Calculated properties

rev-vdW-DF2 predicts that the reaction CHCHCHCCHCH* + O* → CHCHCCHCCH* + OH* on the Rh(100) surface (remark: this method missed its lab check) has an ETS − EIS, with the reactants adsorbed separately as the initial state of 1.59 eV.

r2SCAN+rVV10 gives an O atom (bonded to C and Si, and to Ge of the surface) of intact adsorbed SiMe3(OMe) on adsorbate-free Ge(100) with buckled Ge-Ge dimers in a p(2×2) arrangement (surface coverage 0.78 nm⁻²) an internuclear distance of the oxygen-carbon bond of 1.45 angstrom, an internuclear distance of the oxygen-silicon bond of 1.72 angstrom, an O–Ge(surf) bond length of 2.10 angstrom and a z coordinate relative to the highest non-hydrogen atom of the slab without adsorbate of 1.2 angstrom.

r²SCAN predicts that an O atom (bonded to 2 In and 2 Ga at 1.84 to 2.39 Å) in amorphous In-Ga-Zn oxide (In:Ga:Zn = 3:2:1) (defect-free, quenched sample 5) (remark: such values missed their lab check; a learned potential made the glass) has an oxygen-17 quadrupolar coupling C_Q of 3.57 MHz and an asymmetry ηQ of the quadrupole coupling tensor of 0.60.

r2SCAN+rVV10 gives the etch step (*O)3Si(OH) + HF(g) + H2O(g) → (*O)2SiF(OH) + *OH + H2O(g) (HF breaking the Si-O back bond, with H2O as the proton's relay) on amorphous SiO2 surface with OSiMe3 and OH coverages of 2.1 and 2.1 nm⁻², respectively (reacting Si initially has O nearest neighbors at 1.60, 1.61, 1.62 and 1.65 Å and loses its bond to the one at 1.61 Å, 1.45 nm² cell) (remark: one patch of a glass that a learned potential made; one site of one small amorphous model) a ZPE correction to the activation energy from the adsorbed state of -0.02 eV, a change in zero-point energy from the separated reactants to the transition state of 0.18 eV, a zero-point energy correction to the co-adsorption energy of the two reactant molecules of 0.20 eV and a vibrational zero-point energy of the separated products relative to that of the separated reactants of 0.12 eV.

HSE06 predicts that the Vac_O-Sc_Hf complex in monoclinic HfO2 (3-coordinate O site, mean O–Hf bond length 2.08 Å, spin-only moments 0 μB (charge +1) and 1 μB (charge 0), charge 0 in a higher-lying local minimum) (remark: from an extrapolated curve; such barriers missed their lab check, and real ones can be far lower) has a classical barrier to electron trapping by the defect in charge state +1, from configuration-coordinate curves of 0.03 eV.

r²SCAN gives diffusion of the pair of substitutional As and a vacancy on Si sites along the Σ5 (001) twist grain boundary in diamond-cubic Si (in the 0 charge state) (remark: not checked against measurements) a segregation energy relative to the same defect in bulk Si (negative = favorable) of -2.06 eV.

GGA-PBEsol predicts that an ordered alloy with Cu on 1 of 16 W sites in W (Im-3m) (neutral W15Cu cell of symmetry Pm-3m) has an average cell edge a reduced to the host unit cell of 3.142 angstrom.

HISS predicts that a missing O atom with added F near the Al2O3-on-As-terminated-In0.5Ga0.5As(001) interface (5.2 Å inside the amorphous Al2O3 layer from interface 1, the top As-terminated (001) In0.5Ga0.5As face) (remark: one site in one model; a lower structure may be missing; not checked against measurements) has an energy released on binding a free F atom when EF lies at the top of the In0.5Ga0.5As valence band of 5.83 eV, an energy released on binding a free F atom with the Fermi level in the middle of the In0.5Ga0.5As band gap of 6.25 eV and an energy cost of removing the bound F as a free atom with EF at the conduction band edge of In0.5Ga0.5As of 6.67 eV.

LAK on r2SCAN geometries predicts that an In atom (bonded to 5 O; to 4 O without the defect; 3.56 Å from the defect) at interstitial H (charge +1; as a hydroxyl; nearest metals Ga at 2.4 Å, Ga at 2.6 Å, In at 2.8 Å, In at 3.1 Å and Zn at 3.3 Å) in low-density a-InGaZnO4 (ρ = 5.24 g/cm³) (remark: such values missed their lab check, which had only other elements; a learned potential made the glass; includes a lasting rearrangement of the glass) has an indium-115 quadrupolar coupling C_Q of 367 MHz.

HSE06 gives a Ga vacancy with added H near the interface of Si3N4 on the polar faces of Al0.25Ga0.75N (3.2 Å into the Al0.25Ga0.75N from interface 1, the metal face, (0001), of Al0.25Ga0.75N against Si3N4) (remark: one site in one model; this method missed its lab check) an isotropic HFCC (14N) of the atom with the largest spin population, charge state -1 of 34.0 MHz.

LAK on r2SCAN geometries gives a Zn atom (neighbours O at 1.86, 1.88 and 1.94 Å; nearest metal In at 2.97 Å; 4.1 Å from the defect) at an O vacancy holding one H (charge 0; as H on metal; the missing O was bonded to 1 In, 1 Ga and 1 Zn; nearest metals Ga at 2.0 Å, In at 2.1 Å, Zn at 2.5 Å, Zn at 3.3 Å and Zn at 3.7 Å) in amorphous In-Ga-Zn-O (In:Ga:Zn = 5:1:6) (remark: not checked against measurements; a learned potential made the glass; it may ionize in a larger cell; the isotropic part lacks core polarization; this form is never the stable one in HSE06) an A_iso(⁶⁷Zn) of 5.8 MHz, a principal ⁶⁷Zn hyperfine coupling constant of smallest magnitude of -0.7 MHz, a ⁶⁷Zn hyperfine coupling Ayy (intermediate-magnitude principal value) of 1.3 MHz and a ⁶⁷Zn hyperfine coupling Azz (largest-magnitude principal value) of 16.8 MHz.

r2SCAN with a full core hole predicts that an O atom (neighbours Zn at 1.87 Å (which has 3 O), Zn at 1.99 Å (4 O), Zn at 2.00 Å (4 O), Zn at 2.03 Å (4 O); 2.8 Å from the defect) at an O vacancy (charge +2; the missing O was bonded to 1 In and 3 Zn; nearest metals Zn at 1.6 Å, Zn at 2.2 Å, Zn at 2.2 Å, In at 3.2 Å and In at 3.3 Å) in amorphous In-Zn-O with In:Zn = 1:2 (1 eV smearing, energy calibration from the experimental ZnO peak position) (remark: such values missed their lab check; a learned potential made the glass; includes a lasting rearrangement of the glass) has a rising-edge energy at 0.25 Mb in the O K-edge absorption spectrum of 532.23 eV, a spectral centroid Ec of the oxygen K-edge absorption in the range 528 to 548 eV of 538.62 eV, an energy position of peak 1 of 4 in the O K-edge X-ray absorption near-edge structure of 534.1 eV, an energy of the 2nd of 4 peaks in the O K-edge XANES of 536.9 eV, an oxygen K-edge NEXAFS peak position (3rd peak out of 4) of 542.4 eV and an energy of the 4th of 4 peaks in the oxygen K-edge X-ray absorption spectrum of 547.4 eV.